Simulation summary

With HSE06+D3(BJ)-ATM, we obtain for C replacing N (next to 2 In, 1 Sc and 3 Y) in monoclinic Y2Sc2InN5 (C2/m, monoclinic) (substitution level 1/15) a calculated highest occupied to lowest unoccupied eigenvalue gap of 0.390 eV.
Calculations on the (001) surface of Hf2TiN3 (Immm) (18.7 Å film) with rev-vdW-DF2 yield an E_vac − EF of 3.79 eV.
Measurements on Bi2Te3 (R-3m) find an ionisation energy of 5.3 eV (photoemission threshold). Calculations on a sheet of Bi2Te3 (R-3m) (1 layer) with r²SCAN+rVV10 yield an IP of 5.60 eV.
With PBE+D3, we obtain for the trigonal SrCeO3(11-20) surface (P3m1, trigonal) (thickness t = 3.9 Å) an E_surf of 0.90 J m-2.
Calculations on neutral Co on the Ga site (12-fold site) in tetragonal YCoGa5 (P4/mmm, tetragonal) (28-atom supercell, referenced to the pure elements) with PET-OMat-S (machine-learned potential) yield a formation enthalpy of 0.50 eV.
With PBEsol, we obtain for monoclinic Mg3Cd3Zn6Se4S8 (Cm, monoclinic) a ΔEf of -0.84 eV per atom.
With PBE+D3(BJ), we obtain for a sheet of MoSSe (P63mc) (1 layer) (remark: doubtful) an IP of 5.97 eV.
Calculations on orthorhombic AgCu5Sn2 (Amm2, orthorhombic) with PET-OMat-S (machine-learned potential) yield a ΔEf of 0.03 eV per atom.